{"formula": "Cu at the coincidence-lattice interface between Rh(111) and Si-terminated 3C-SiC(111)", "case": "most compressed Rh site substituted (one solute per 0.75 nm²), 4:3 commensurate cells, misorientation 30°, SiC strains 0.7% and 0.7%", "xc": "r²SCAN", "remark": "not checked against measurements; an idealized interface, with no sites tried inside the SiC", "segregation energy from a substitutional site in bulk Rh (negative if bound) [eV]": -0.14}
{"formula": "Mg segregated at the Σ5 (210)[001] symmetric tilt grain boundary in fcc Rh", "case": "1 solute atom per 0.81 nm²", "xc": "RPBE", "remark": "the same calculation in r2SCAN missed its lab check", "segregation energy from a substitutional site in bulk Rh (negative if bound) (most stable site) [eV]": -0.47}
{"formula": "S at the coincidence-site interface formed by Rh(111) and wurtzite-type AlN(000-1) with N termination", "case": "energetically preferred interstitial site, solute coverage of one atom per 0.75 nm², surface unit cells matched 4:3, relative rotation 30°, -0.1% and -0.1% strain on AlN", "xc": "r²SCAN", "remark": "not checked against measurements; an idealized interface, with no sites tried inside the AlN", "segregation energy from a substitutional site in bulk Rh (negative if bound) [eV]": 0.11}
{"formula": "Al at the coincidence interface of Rh(111) with O-terminated α-quartz SiO2(0001)", "case": "one solute atom per 0.81 nm², matched at 13:4 surface cells, rotated by 13.9°, SiO2 strained by -1.5% and -1.5%", "xc": "r²SCAN", "remark": "not checked against measurements; an idealized interface, with no sites tried inside the SiO2; a lower, rearranged form isn't counted", "segregation energy from a substitutional site in bulk Rh (negative if bound) (most stable site) [eV]": -1.99}
{"formula": "P at the coincidence interface of Rh(111) with Ta-terminated WC-type TaN(0001)", "case": "one solute atom per 1.00 nm², matched at 16:13 surface cells, rotated by 13.9°, TaN strained by 1.5% and 1.5%", "xc": "r²SCAN", "remark": "not checked against measurements; an idealized interface, with no sites tried inside the TaN", "segregation energy from a substitutional site in bulk Rh (negative if bound) (most stable site) [eV]": -0.71}
{"formula": "fluorine segregated at the Rh(111)∥TiN(001) coincidence interface", "case": "solute at the most open of the Rh sites, 1.00 nm² of interface per solute, matching 16:11 surface unit cells, rotated 4.3°, TiN at 2.4% and -0.8% strain", "xc": "r²SCAN", "remark": "not checked against measurements; an idealized interface, with no sites tried inside the TiN; the solute relaxes over 1 Å off that site", "segregation energy from a substitutional site in bulk Rh (negative if bound) [eV]": -0.63}